First-principles data

ruthenium(IV) oxide (space group P42/mnm), interstitial C atom (C_i), most stable position, C coordination: 4 O by r2SCAN meta-GGA (remark: run without spin, though r2SCAN would give the crystal moments) => vibrational energy ħω of C in the fixed host (lowest of three modes) 108 meV, vibrational energy ħω of C in the fixed host (middle of three modes) 112 meV, vibrational energy ħω of C in the fixed host (highest of three modes) 112 meV
molybdenum mononitride (space group Pnma), interstitial C atom (C_i), most stable, C-for-N kick-out, C surrounded by 6 Mo, host N relaxed off lattice sites by r2SCAN meta-GGA => vibrational energy ħω of C in the fixed host (lowest of three modes) 67 meV, vibrational energy ħω of C in the fixed host (middle of three modes) 75 meV, vibrational energy ħω of C in the fixed host (highest of three modes) 86 meV
hafnium (space group P63/mmc), diffusion of interstitial C, highest saddle point along the three-dimensional migration path, C with 5 Hf in its first coordination shell by r2SCAN meta-GGA => vibrational energy ħω of C in the fixed host (lower of two modes across the path) 54 meV, vibrational energy ħω of C in the fixed host (higher of two modes across the path) 93 meV